First-principles data

Q: What does hybrid DFT (HSE06) give for a thin (0001)-oriented layer of Fe₂Co₃ (t_film ≈ 8 Å, surface ∥ parent {111}_cubic, outermost Co → Pd) (remark: doubtful: the result may owe much to the strain of another method's geometry)?
A: The vacuum work function is 4.32 eV.

Task: estimate the hybrid DFT (HSE06) result for a MoCoP(100) slab (Pnma, No. 62) (film thickness 8.6 Å).
Answer: vacuum work function 4.97 eV

Task: estimate the rev-vdW-DF2 result for a Cs₂TaBr₆(110) slab (Fm3̄m, No. 225) (film thickness 7.5 Å).
Answer: vacuum work function 3.92 eV

Task: estimate the DFT (r2SCAN) result for a LaNiSiN(100) slab (P4/nmm, No. 129) (film thickness 5.7 Å).
Answer: vacuum work function 2.97 eV

Q: What does DFT-PBEsol give for a MnFe₂Pt₈(100) slab (C2/m, No. 12) (film thickness 13.3 Å)?
A: The vacuum work function is 4.68 eV.

Task: estimate the hybrid DFT (HSE06) result for a MgHfZn(100) slab (P4/nmm, No. 129) (film thickness 8.0 Å).
Answer: vacuum work function 3.39 eV

Q: What does hybrid DFT (HSE06) give for the (10-10) surface of LaAg3Zn2 (P63/mmc) (11.8 Å film)?
A: The vacuum work function is 3.77 eV.

Task: estimate the DFT-PBEsol result for a Zr₃Ti₃SiAs₂(101̄0) slab (P6̄2m, No. 189) (film thickness 17.9 Å).
Answer: vacuum work function 3.68 eV

Task: estimate the DFT (r2SCAN) result for a U₂Ir₂Sn(100) slab (P4/mbm, No. 127) (film thickness 3.8 Å) (remark: doubtful).
Answer: vacuum work function 3.53 eV

Task: estimate the DFT-PBEsol result for an In₂Se(001) slab (Cmcm, No. 63) (film thickness 12.0 Å).
Answer: vacuum work function 4.10 eV

Task: estimate the r²SCAN+rVV10 result for a Sc₂CoSi₂(100) slab (P4/mbm, No. 127) (film thickness 9.1 Å).
Answer: vacuum work function 3.54 eV

Q: What does DFT (LDA) give for a BaPdAlSi₂(100) slab (I4̄m2, No. 119) (film thickness 4.3 Å)?
A: The vacuum work function is 3.00 eV.